Computed values

formula, symmetry, theory, Fermi-level density of states [per eV per atom]
rhombohedral La2Pd5Au12, #166, DFT (r2SCAN), 0.34
monoclinic Mg3ZnAl, #12, DFT (r2SCAN), 0.31
monoclinic LaMg3Co, #11, DFT (r2SCAN), 0.49
monoclinic Sc6Zn3Al, #11, DFT (r2SCAN), 0.74